First-principles data

a single Co adatom on Al(111) with Ag in a quarter of its top layer / transition-state theory on PBEsol with r2SCAN+rVV10's prefactor (remark: not checked against measurements; the adatom is metastable, as it's lower once it enters or rearranges the surface; functionals disagree on its spin; the added element's arrangement is assumed; the prefactor is assumed, and may be tenfold off) / exchange frequency per pathway with a surface atom at 25 °C 1.3e+06 s⁻¹ / exchange frequency per pathway with a surface atom at 100 °C 2.5e+07 s⁻¹ / exchange frequency per pathway with a surface atom at 250 °C 7.4e+08 s⁻¹ / exchange frequency per pathway with a surface atom at 400 °C 4.9e+09 s⁻¹
single Mo adatom on Cu(100) with 0.25 ML Cr substituted into the top layer / transition-state theory on RPBE with PBEsol's prefactor (remark: not checked against measurements; the program warned about an electronic state; functionals disagree on its spin; the added element's arrangement is assumed; the prefactor is assumed, and may be tenfold off) / exchange frequency per pathway with a surface atom at 25 °C 3600 s⁻¹ / exchange frequency per pathway with a surface atom at 100 °C 280000 s⁻¹ / exchange frequency per pathway with a surface atom at 250 °C 4.1e+07 s⁻¹ / exchange frequency per pathway with a surface atom at 400 °C 6.4e+08 s⁻¹